Crystal & Space group & Case & Theory & Remark & Nominal tensile strain at the stress maximum [%] \\
\hline
stannous oxide & No. 129 & litharge structure, in tension along [001], other stresses relaxed & rev-vdW-DF2 & not checked against measurements & 15 \\
AlSb & F-43m & in tension along [111], other stresses relaxed & RPBE & not checked against measurements & 16.5 \\
metallic rhodium & No. 225 & stretched along [221], otherwise unconstrained & RPBE & not checked against measurements; in r2SCAN an instability sets in before the peak & 10 \\
cobalt monoaluminide & No. 221 & stretched along [110], otherwise unconstrained & r2SCAN meta-GGA & not checked against measurements; run without spin, though a magnetic state lies lower at the highest stress; in r2SCAN an instability sets in before the peak & 25 \\